{"compound": "RuSi", "space_group": "Pm-3m", "system": "free-standing 0.62 nm thick (110) film, 3 atomic layers, 300 K, current along [1-10]", "method": "PBEsol + non-self-consistent spin-orbit coupling on rescaled r2SCAN geometries", "remark": "not checked against measurements", "Sharvin conductance per unit width [G₀/nm]": 6.32, "specific ballistic conductance G_b/A [×10¹⁵ S/m²]": 0.793, "ballistic conductance per unit area normalised by its bulk value": 1.84, "σ/σ_bulk (same constant τ)": 1.09}
{"compound": "IrAl", "space_group": "Pm-3m", "system": "suspended (110)-oriented film, 0.85 nm in thickness,, d = 4 ML, current parallel to [001], T = 300 K", "method": "DFT (r2SCAN)", "remark": "not checked against measurements", "Sharvin conductance per unit width with E_F shifted by -0.2 eV [G₀/nm]": 10.7, "Sharvin conductance per unit width with E_F shifted by -0.1 eV [G₀/nm]": 9.79, "Sharvin conductance per unit width with E_F shifted by +0.1 eV [G₀/nm]": 8.55, "Sharvin conductance per unit width with E_F shifted by +0.2 eV [G₀/nm]": 8.06}
{"compound": "TiN", "space_group": "Fm-3m", "system": "suspended (111)-oriented film, 0.37 nm in thickness,, 3 atomic layers thick, Ti-terminated top and bottom, current in the [1-21] direction at 300 K", "method": "DFT (r2SCAN)", "remark": "not checked against measurements; magnetic here, unlike the bulk, perhaps spuriously", "Sharvin conductance per unit width [G₀/nm]": 5.90, "specific ballistic conductance G_b/A [×10¹⁵ S/m²]": 1.25, "ballistic conductance per unit area normalised by its bulk value": 0.972, "σ/σ_bulk (same constant τ)": 0.365, "fraction of the ballistic conductance carried by the more conductive spin channel [%]": 50}
{"compound": "Ru", "space_group": "P63/mmc", "system": "suspended (0001)-oriented film, 2.35 nm in thickness,, d = 11 ML, current parallel to [11-20], T = 300 K", "method": "PBEsol on rescaled r2SCAN geometries", "remark": "not checked against measurements", "Sharvin conductance per unit width with E_F shifted by -0.2 eV [G₀/nm]": 44.6, "Sharvin conductance per unit width with E_F shifted by -0.1 eV [G₀/nm]": 44.6, "Sharvin conductance per unit width with E_F shifted by +0.1 eV [G₀/nm]": 48.8, "Sharvin conductance per unit width with E_F shifted by +0.2 eV [G₀/nm]": 49.4}
{"compound": "MoP", "space_group": "P-6m2", "system": "suspended (0001)-oriented film, 1.75 nm in thickness,, 11 atomic layers thick, Mo-terminated top and bottom, top side covered with 5.5 ordered O adatoms per nm², current in the [1-100] direction at 300 K", "method": "DFT (r2SCAN)", "remark": "not checked against measurements", "Sharvin conductance per unit width [G₀/nm]": 11.8, "specific ballistic conductance G_b/A [×10¹⁵ S/m²]": 0.525, "ballistic conductance per unit area normalised by its bulk value": 0.884, "σ/σ_bulk (same constant τ)": 0.581, "ballistic conductance relative to the clean film along the same crystal direction": 0.931}
{"compound": "CuAl2", "space_group": "I4/mcm", "system": "free-standing 0.8 nm thick (100) film, 8 atomic layers, both faces Al-terminated and cut 1.09 Å above the next Al layer, with 3.5 F atoms/nm² adsorbed in an ordered layer on the top face, 300 K, current along [001]", "method": "DFT (r2SCAN)", "remark": "not checked against measurements", "Sharvin conductance per unit width [G₀/nm]": 7.70, "specific ballistic conductance G_b/A [×10¹⁵ S/m²]": 0.746, "ballistic conductance per unit area normalised by its bulk value": 0.669, "σ/σ_bulk (same constant τ)": 0.517, "ballistic conductance relative to the clean film along the same crystal direction": 0.940}
{"compound": "Ir", "space_group": "Fm-3m", "system": "suspended (110)-oriented film, 0.68 nm in thickness,, 5 layers of atoms, upper face decorated with ordered fluorine adatoms (9.5 nm⁻²), J ∥ [1-10], T = 300 K", "method": "PBEsol on rescaled r2SCAN geometries", "remark": "not checked against measurements; functionals differ widely on its moments", "Sharvin conductance per unit width [G₀/nm]": 13.7, "specific ballistic conductance G_b/A [×10¹⁵ S/m²]": 1.57, "ballistic conductance per unit area normalised by its bulk value": 0.766, "σ/σ_bulk (same constant τ)": 0.468, "ballistic conductance relative to the clean film along the same crystal direction": 0.888}
{"compound": "Ag", "space_group": "Fm-3m", "system": "suspended (111)-oriented film, 0.24 nm in thickness,, 1 ML, T = 300 K, I ∥ [1-21]", "method": "DFT (r2SCAN)", "remark": "not checked against measurements", "Sharvin conductance per unit width with E_F shifted by -0.2 eV [G₀/nm]": 2.82, "Sharvin conductance per unit width with E_F shifted by -0.1 eV [G₀/nm]": 2.86, "Sharvin conductance per unit width with E_F shifted by +0.1 eV [G₀/nm]": 2.93, "Sharvin conductance per unit width with E_F shifted by +0.2 eV [G₀/nm]": 2.96}
{"compound": "PtAl", "space_group": "P213", "system": "suspended (100)-oriented film, 1.22 nm in thickness,, 10 atomic layers, both surfaces Al/Pt-terminated and cut 0.92 Å above the next Al/Pt plane, T = 300 K, transport along the lower-conductivity in-plane <100> direction", "method": "DFT (r2SCAN)", "remark": "not checked against measurements", "Sharvin conductance per unit width with E_F shifted by -0.2 eV [G₀/nm]": 4.74, "Sharvin conductance per unit width with E_F shifted by -0.1 eV [G₀/nm]": 4.69, "Sharvin conductance per unit width with E_F shifted by +0.1 eV [G₀/nm]": 5.57, "Sharvin conductance per unit width with E_F shifted by +0.2 eV [G₀/nm]": 5.38}
{"compound": "RhSi", "space_group": "Pnma", "system": "suspended (010)-oriented film, 0.31 nm in thickness,, d = 2 ML, current parallel to [100], T = 300 K", "method": "PBEsol + non-self-consistent spin-orbit coupling on rescaled r2SCAN geometries", "remark": "not checked against measurements; very sensitive to the Fermi level", "Sharvin conductance per unit width with E_F shifted by -0.2 eV [G₀/nm]": 2.54, "Sharvin conductance per unit width with E_F shifted by -0.1 eV [G₀/nm]": 2.41, "Sharvin conductance per unit width with E_F shifted by +0.1 eV [G₀/nm]": 1.65, "Sharvin conductance per unit width with E_F shifted by +0.2 eV [G₀/nm]": 2.22}
{"compound": "Al", "space_group": "Fm-3m", "system": "suspended (111)-oriented film, 1.15 nm in thickness,, 5 layers of atoms, upper face decorated with ordered oxygen adatoms (7.3 nm⁻²), J ∥ [1-21], T = 300 K", "method": "PBEsol on rescaled r2SCAN geometries", "remark": "not checked against measurements", "Sharvin conductance per unit width with E_F shifted by -0.2 eV [G₀/nm]": 13.7, "Sharvin conductance per unit width with E_F shifted by -0.1 eV [G₀/nm]": 13.5, "Sharvin conductance per unit width with E_F shifted by +0.1 eV [G₀/nm]": 14.1, "Sharvin conductance per unit width with E_F shifted by +0.2 eV [G₀/nm]": 14.3}
{"compound": "MoSi2", "space_group": "I4/mmm", "system": "suspended (001)-oriented film, 3.13 nm in thickness,, atomic layers: 24, termination: Si on Mo (both faces), unrelaxed first interlayer spacing: 1.29 Å, temperature: 300 K, current direction: [010]", "method": "PBEsol + non-self-consistent spin-orbit coupling on rescaled r2SCAN geometries", "remark": "not checked against measurements", "Sharvin conductance per unit width with E_F shifted by -0.2 eV [G₀/nm]": 7.99, "Sharvin conductance per unit width with E_F shifted by -0.1 eV [G₀/nm]": 6.34, "Sharvin conductance per unit width with E_F shifted by +0.1 eV [G₀/nm]": 8.06, "Sharvin conductance per unit width with E_F shifted by +0.2 eV [G₀/nm]": 8.89}
{"compound": "CoSi2", "space_group": "Fm-3m", "system": "suspended (111)-oriented film, 0.82 nm in thickness,, 8 atomic planes thick, silicon outermost on each side, initially 1.53 Å from the silicon plane beneath, conduction along [10-1] at 300 K", "method": "PBEsol on rescaled r2SCAN geometries", "remark": "not checked against measurements", "Sharvin conductance per unit width [G₀/nm]": 6.62, "specific ballistic conductance G_b/A [×10¹⁵ S/m²]": 0.627, "ballistic conductance per unit area normalised by its bulk value": 0.780, "σ/σ_bulk (same constant τ)": 0.683}
{"compound": "Al3Sc", "space_group": "Pm-3m", "system": "suspended (111)-oriented film, 4.01 nm in thickness,, d = 17 ML, current parallel to [1-21], T = 300 K", "method": "PBEsol on rescaled r2SCAN geometries", "remark": "not checked against measurements", "Sharvin conductance per unit width [G₀/nm]": 20.7, "specific ballistic conductance G_b/A [×10¹⁵ S/m²]": 0.402, "ballistic conductance per unit area normalised by its bulk value": 0.709, "σ/σ_bulk (same constant τ)": 0.496}
{"compound": "Rh", "space_group": "Fm-3m", "system": "suspended (100)-oriented film, 3.04 nm in thickness,, d = 16 ML, current parallel to [011], T = 300 K", "method": "PBEsol + non-self-consistent spin-orbit coupling on rescaled r2SCAN geometries", "remark": "not checked against measurements", "Sharvin conductance per unit width [G₀/nm]": 67.7, "specific ballistic conductance G_b/A [×10¹⁵ S/m²]": 1.73, "ballistic conductance per unit area normalised by its bulk value": 0.759, "σ/σ_bulk (same constant τ)": 0.597}
{"compound": "NiSi2", "space_group": "Fm-3m", "system": "suspended (111)-oriented film, 0.62 nm in thickness,, atomic layers: 6, termination: Si on Ni (both faces), unrelaxed first interlayer spacing: 0.78 Å, temperature: 300 K, current direction: [10-1]", "method": "RPBE on rescaled r2SCAN geometries", "remark": "not checked against measurements; a slightly lower magnetic state may exist", "Sharvin conductance per unit width [G₀/nm]": 5.55, "specific ballistic conductance G_b/A [×10¹⁵ S/m²]": 0.680, "ballistic conductance per unit area normalised by its bulk value": 1.14, "σ/σ_bulk (same constant τ)": 0.938}
{"compound": "TiSi2", "space_group": "Fddd", "system": "suspended (001)-oriented film, 0.85 nm in thickness,, cell axes a, b, c in order of increasing length, atomic layers: 4, temperature: 300 K, transport direction: [1-10]", "method": "PBEsol on rescaled r2SCAN geometries", "remark": "not checked against measurements", "Sharvin conductance per unit width [G₀/nm]": 6.62, "specific ballistic conductance G_b/A [×10¹⁵ S/m²]": 0.605, "ballistic conductance per unit area normalised by its bulk value": 0.968, "σ/σ_bulk (same constant τ)": 0.573}
{"compound": "W", "space_group": "Im-3m", "system": "suspended (110)-oriented film, 2.92 nm in thickness,, d = 13 ML, current parallel to [1-1-1], T = 300 K", "method": "PBEsol on rescaled r2SCAN geometries", "remark": "not checked against measurements", "Sharvin conductance per unit width with E_F shifted by -0.2 eV [G₀/nm]": 35.2, "Sharvin conductance per unit width with E_F shifted by -0.1 eV [G₀/nm]": 35.9, "Sharvin conductance per unit width with E_F shifted by +0.1 eV [G₀/nm]": 41.9, "Sharvin conductance per unit width with E_F shifted by +0.2 eV [G₀/nm]": 45.0}
{"compound": "RhAl", "space_group": "Pm-3m", "system": "suspended (100)-oriented film, 1.94 nm in thickness,, 13 atomic layers thick, Al-terminated top and bottom, current in the [011] direction at 300 K", "method": "PBEsol on rescaled r2SCAN geometries", "remark": "not checked against measurements", "Sharvin conductance per unit width [G₀/nm]": 14.8, "specific ballistic conductance G_b/A [×10¹⁵ S/m²]": 0.592, "ballistic conductance per unit area normalised by its bulk value": 1.40, "σ/σ_bulk (same constant τ)": 0.979, "majority-spin fraction of the ballistic conductance [%]": 58}
{"compound": "Al3Ti", "space_group": "I4/mmm", "system": "suspended (101)-oriented film, 0.79 nm in thickness,, D022 structure, 9 atomic layers, both faces Al-terminated and cut 0.87 Å above the next Al layer, 300 K, current along [010]", "method": "DFT (r2SCAN)", "remark": "not checked against measurements", "Sharvin conductance per unit width [G₀/nm]": 4.18, "specific ballistic conductance G_b/A [×10¹⁵ S/m²]": 0.413, "ballistic conductance per unit area normalised by its bulk value": 0.749, "σ/σ_bulk (same constant τ)": 0.567}
{"compound": "CoAl", "space_group": "Pm-3m", "system": "free-standing 2.4 nm thick (110) film, 12 atomic layers, 300 K, current along [001]", "method": "RPBE on rescaled PBEsol geometries", "remark": "not checked against measurements", "Sharvin conductance per unit width with E_F shifted by -0.2 eV [G₀/nm]": 17.3, "Sharvin conductance per unit width with E_F shifted by -0.1 eV [G₀/nm]": 16.4, "Sharvin conductance per unit width with E_F shifted by +0.1 eV [G₀/nm]": 17.8, "Sharvin conductance per unit width with E_F shifted by +0.2 eV [G₀/nm]": 22.1}
{"compound": "Au", "space_group": "Fm-3m", "system": "suspended (111)-oriented film, 3.1 nm in thickness,, d = 13 ML, current parallel to [10-1], T = 300 K", "method": "DFT (r2SCAN)", "remark": "not checked against measurements", "Sharvin conductance per unit width with E_F shifted by -0.2 eV [G₀/nm]": 35.0, "Sharvin conductance per unit width with E_F shifted by -0.1 eV [G₀/nm]": 35.3, "Sharvin conductance per unit width with E_F shifted by +0.1 eV [G₀/nm]": 36.2, "Sharvin conductance per unit width with E_F shifted by +0.2 eV [G₀/nm]": 36.6}
{"compound": "TiSi", "space_group": "Pnma", "system": "suspended (001)-oriented film, 0.5 nm in thickness,, 8-atomic-layer slab, Si/Ti-terminated on both sides with an as-cut spacing of 1.13 Å to the next Si/Ti layer, transport along [010] at 300 K", "method": "RPBE on rescaled r2SCAN geometries", "remark": "not checked against measurements", "Sharvin conductance per unit width [G₀/nm]": 4.72, "specific ballistic conductance G_b/A [×10¹⁵ S/m²]": 0.726, "ballistic conductance per unit area normalised by its bulk value": 2.88, "σ/σ_bulk (same constant τ)": 2.75}
{"compound": "WSi2", "space_group": "I4/mmm", "system": "suspended (110)-oriented film, 2.27 nm in thickness,, d = 10 ML, current parallel to [1-1-1], T = 300 K", "method": "DFT (r2SCAN)", "remark": "not checked against measurements", "Sharvin conductance per unit width with E_F shifted by -0.2 eV [G₀/nm]": 9.58, "Sharvin conductance per unit width with E_F shifted by -0.1 eV [G₀/nm]": 7.46, "Sharvin conductance per unit width with E_F shifted by +0.1 eV [G₀/nm]": 8.03, "Sharvin conductance per unit width with E_F shifted by +0.2 eV [G₀/nm]": 7.78}